| Compound | Case | Theory | Remark | Result |
|---|---|---|---|---|
| bare NiAl(110) | surface Ni atom (bonded to H, 6 Al and 3 Ni, and to Se of the adsorbate; 0.1 Å below the adsorbate-free surface's top heavy atom; one of 2 alike) beside reacted H2Se (split into Se (on Al and Ni) and 2 × H (on Ni)), coverage 1.08 per nm² | r2SCAN ΔSCF on r2SCAN+rVV10 geometries | its lab check passed, but had no case like this; other products may be lower | Ni 2p3/2 core-electron binding energy (CEBE) from E<sub>F</sub> on a scale anchored to one measured line 852.76 eV; Ni 2p3/2 binding energy shift relative to the substrate peak -0.11 eV; Ni 2p3/2 XPS shift due to initial-state effects, measured from the substrate's own peak -0.16 eV; final-state (screening) contribution to the Ni 2p3/2 binding energy shift from the substrate line 0.05 eV |
| bare NiSi(010), in the setting Pnma, whose b is the shortest axis | surface Ni atom (bonded to 5 Si, and to 2 Si of the adsorbate; 0.3 Å above the adsorbate-free surface's top heavy atom) beside intact adsorbed Si2H6, coverage 0.89 per nm² | PBEsol ΔSCF on r2SCAN+rVV10 geometries | its lab check passed, but had no case like this; the thin slab distorts; the surface is metastable, as it has a lower form; its calibration, in a metal, may not carry over; at best metastable, as a reacted form is lower | Ni 2p3/2 core-electron binding energy (CEBE) from E<sub>F</sub> on a scale anchored to one measured line 853.43 eV |
| bare (111)-oriented nickel surface | - | PBEsol ΔSCF on r2SCAN+rVV10 geometries | its calibration, in a metal, may not carry over | Ni 2p3/2 XPS peak position in the bulk (interior line, binding energy from the Fermi level, calibrated to one measured peak) 852.10 eV |